formula	symmetry	case	functional	r_min(O–Ge), charge state q = 0 [Å]	Δr(O) from the lattice site, q = 0 [Å]	r_min(O–Ge), charge state q = -2 [Å]	Δr(O) from the lattice site, q = -2 [Å]
Ge4Se3S	No. 2	O substituting for Se (OSe), alloy with ordered site occupancy, 2i crystallographic site with 3 adjacent germanium atoms, 2.56 Å away on average	hybrid DFT (HSE06)	1.98	0.60	1.88	0.84